DFT results

According to r2SCAN+rVV10, Pb<sub>3</sub>SnSe<sub>4</sub> (P4/mmm) has a theoretical band gap with SOC of 0.00 eV.

According to HSE06, WMo2Te2S4 (P3m1) has a theoretical band gap with SOC of 0.00 eV.